amorphous HfO2 on amorphous InGa3Zn2O8, O atom (bonded to 1 H at 0.97 Å and 2 Ga at 1.91 to 1.98 Å; bonded to the added H; 3.5 Å into the amorphous InGa3Zn2O8 from the interface) at an O vacancy with added 2 H (charge +2; 5.9 Å into the amorphous InGa3Zn2O8 from the interface) in a stack
functional: r2SCAN ΔSCF on HSE06 geometries
remark: atoms' shifts narrowly missed their lab check; one small model of the interface; includes a wider rearrangement of the stack; atoms move off their sites; the passivant doesn't stay bonded at the defect
E_B − ⟨E_B⟩ for O 1s (average taken inside the amorphous InGa3Zn2O8 without the defect): 1.54 eV

hydroxylated α-Al2O3(0001) (15.3 bridging OH/nm²), O atom (in CH3AlClO3; bonded to O and Al; accepting an H bond from O) of the adsorbed product of the step O-AlMeCl* + O3 → O-AlCl(OOOMe)* (earlier: AlMe2Cl monomer binds at O-H and loses Me as CH4), at a coverage of 0.73/nm²
functional: PBEsol ΔSCF on r2SCAN+rVV10 geometries
remark: not checked against measurements; the product may have lower forms; less sure, as electrons probably drifted into a level that the hole pulls down
O 1s BE shift (reference: O attached to O in O3 vapor): -5.60 eV

monoclinic HfO2 (P21/c, monoclinic), Sr_Hf-Cu_i pair, charge -1, atom: O with 2 Hf at 2.00 to 2.11 Å, 1 Cu at 2.05 Å and 1 Sr at 2.35 Å, 2.1 Å from the defect
functional: HSE06 ΔSCF on r2SCAN geometries
remark: such values missed their lab check
O 1s XPS chemical shift vs. the equivalent site in the defect-free crystal: -0.50 eV
O 1s BE shift referenced to the mean over O sites in the pristine host: -0.76 eV

amorphous indium-zinc oxide (2:1 In:Zn), O atom (neighbours Zn at 1.98 Å (which has 4 O), In at 2.09 Å (4 O), In at 2.18 Å (6 O), In at 2.23 Å (6 O); 3.18 Å from the defect) at an O vacancy holding one H (charge +1; as H on metal; the missing O was bonded to 3 In and 1 Zn; nearest metals In at 2.1 Å, Zn at 2.4 Å, In at 2.6 Å, In at 2.7 Å and In at 3.0 Å)
functional: r2SCAN ΔSCF
remark: not checked against measurements; a learned potential made the glass; includes a lasting rearrangement of the glass; without the cell's charged background, about 0.2 eV higher per unit of positive charge
O 1s BE shift vs. mean O BE of the defect-free film: 0.54 eV

amorphous indium-zinc oxide (1:2 In:Zn), O atom (neighbours Zn at 2.04 Å (which has 4 O), Zn at 2.09 Å (4 O), In at 2.11 Å (5 O), In at 2.15 Å (6 O)), melt-quench model no. 3, without defects
functional: HSE06 ΔSCF on r2SCAN geometries
remark: not checked against measurements; a learned potential made the glass
O 1s BE shift vs. mean O BE of the defect-free film: 0.10 eV

amorphous indium-gallium oxide (3:1 In:Ga), O atom (of a hydroxyl; neighbours In at 2.15 Å (which has 5 O), In at 2.34 Å (6 O), In at 2.37 Å (6 O); H at 0.975 Å; 0.98 Å from the defect) at interstitial H (charge -1; as a hydroxyl; nearest metals In at 2.5 Å, In at 2.5 Å, In at 2.8 Å, In at 3.0 Å and In at 3.3 Å)
functional: LAK ΔSCF on r2SCAN geometries
remark: a learned potential made the glass; it may ionize in a larger cell; metals trap two of the electrons, and in HSE06 such forms are almost never as stable as charge +1; includes a lasting rearrangement of the glass; without the cell's charged background, about 0.2 eV higher per unit of positive charge
O 1s BE shift vs. mean O BE of the defect-free film: 1.70 eV

HfO2/SiO2 on Si(110), O atom (bonded to 2 Si at 1.63 to 1.64 Å with an angle of 136°; 5.8 Å from the defect's centre; 1.5 Å into the amorphous SiO2 from the SiO2/HfO2 interface nearest the channel's lower face) at interstitial H (charge +1; 0.2 Å into the amorphous SiO2 from the SiO2/HfO2 interface nearest the channel's lower face) in a stack
functional: PBEsol ΔSCF on HSE06 geometries
remark: atoms' shifts narrowly missed their lab check; one small model of the interface
O 1s chemical shift relative to the same atom in the absence of the defect: 0.08 eV
O 1s core-level shift in the initial-state approximation, with respect to the same atom in the absence of the defect: 0.10 eV
final-state term of ΔE_B(O 1s) relative to the same atom in the defect-free model: -0.02 eV

(101) face of alpha-cristobalite SiO2 carrying 4.9 hydroxyls per square nanometre as single silanols, O atom (bonded to C and Hf; one of 4 alike) of intact adsorbed Hf(OEt)4, at a coverage of 0.61/nm²
functional: r2SCAN ΔSCF on r2SCAN+rVV10 geometries
remark: not checked against measurements; at best metastable, as a reacted form is lower
core-level O 1s binding-energy shift (relative to O bonded to C and Hf in gaseous Hf(OEt)4, a mean over 4 such atoms): -0.05 eV
initial-state part of the O 1s shift (relative to O bonded to C and Hf in gaseous Hf(OEt)4, a mean over 4 such atoms): 0.53 eV
final-state (screening) part of the O 1s shift (relative to O bonded to C and Hf in gaseous Hf(OEt)4, a mean over 4 such atoms): -0.58 eV

MgO (Fm-3m), B on Mg's site next to Sc on Mg's site, charge +2, atom: O with 1 B at 1.41 Å and 4 Mg at 2.18 to 2.25 Å, 1.4 Å from the defect
functional: PBEsol ΔSCF on r2SCAN geometries
remark: such values missed their lab check
binding-energy shift of the O 1s photoemission peak from its position in the defect-free material: 2.55 eV

amorphous In-Ga-Zn oxide (In:Ga:Zn = 1:2:1), O atom (neighbours Ga at 1.81 Å (which has 4 O), Ga at 1.86 Å (4 O)), defect-free, quenched sample 8
functional: HSE06 ΔSCF on r2SCAN geometries
remark: not checked against measurements; a learned potential made the glass
O 1s BE shift vs. mean O BE of the defect-free film: 0.32 eV

all-amorphous HfO2-on-In3GaZn2O8 stack, O atom (bonded to 3 Hf at 2.08 to 2.17 Å; 0.8 Å into the amorphous HfO2 from the interface) in a stack
functional: r2SCAN ΔSCF on HSE06 geometries
remark: atoms' shifts narrowly missed their lab check; one small model of the interface
oxygen 1s binding energy minus its average over the interior of the amorphous HfO2 layer: 0.11 eV

pristine hexagonal La2O3(0001), surface O atom (bonded to 4 La; 0.8 Å below the adsorbate-free surface's top heavy atom) beside reacted XeF2 (split into Xe (on La) and 2 × F (on La)), at a coverage of 0.83/nm²
functional: HSE06 ΔSCF on r2SCAN+rVV10 geometries
remark: its lab check passed, but had no case like this; the substrate's O line converged slowly; other products may be lower; a little less sure, as it converged slowly
oxygen 1s core-electron binding energy shift (ΔCEBE) from the same level in the substrate: 0.18 eV

GeO2 film on the Ge(111) substrate, O atom (bonded to 2 Ge at 1.72 to 1.79 Å with an angle of 138°; 3.4 Å from the defect's centre; 0.5 Å into the amorphous GeO2 from the interface) at a Ge dangling bond (backed by three Ge) (charge -1; 0.5 Å into the Ge from the interface) in a stack
functional: PBEsol ΔSCF on HSE06 geometries
remark: atoms' shifts narrowly missed their lab check; one small model of the interface
E_B − ⟨E_B⟩ for O 1s (average taken inside the amorphous GeO2 without the defect): -1.13 eV
initial-state component of the O 1s binding-energy shift, referenced to the average peak position inside the pristine a-GeO2: -0.39 eV
ΔBE(O 1s), final-state component, w.r.t. avg. BE inside defect-free a-GeO2: -0.74 eV

monoclinic ZrO2 (P21/c), Ga on Zr's site next to Nb on Zr's site, charge 0, atom: O with 1 Ga at 2.02 Å, 1 Nb at 2.05 Å and 1 Zr at 2.13 Å, 2.0 Å from the defect
functional: HSE06 ΔSCF on r2SCAN geometries
remark: such values missed their lab check
O 1s XPS chemical shift vs. the equivalent site in the defect-free crystal: 0.07 eV
O 1s BE shift referenced to the mean over O sites in the pristine host: -0.18 eV

adsorbate-free Si(111) (2×2) surface with adatoms and rest atoms, O atom (in ClMoO2; bonded to Mo, and to Si of the surface; one of 2 alike) of reacted MoO2Cl2 (split into ClMoO2 (on Si) and Cl (on Si)), at a coverage of 0.65/nm²
functional: HSE06 ΔSCF on r2SCAN+rVV10 geometries
remark: not checked against measurements; the real surface's full reconstruction is left out; other products may be lower; less sure, as electrons probably drifted into a level that the hole pulls down
O 1s binding energy minus that of O bonded to Mo in gaseous MoO2Cl2: -3.16 eV

all-amorphous HfO2-on-Al2O3 stack, O atom (bonded to 2 Hf at 1.93 to 1.96 Å with an angle of 151°; 4.8 Å from the defect's centre; 4.7 Å into the amorphous HfO2 from the interface) at an O vacancy (charge 0; 0.5 Å into the amorphous HfO2 from the interface) in a stack
functional: r2SCAN ΔSCF on HSE06 geometries
remark: atoms' shifts narrowly missed their lab check; one small model of the interface
E_B − ⟨E_B⟩ for O 1s (average taken inside the amorphous HfO2 without the defect): -0.35 eV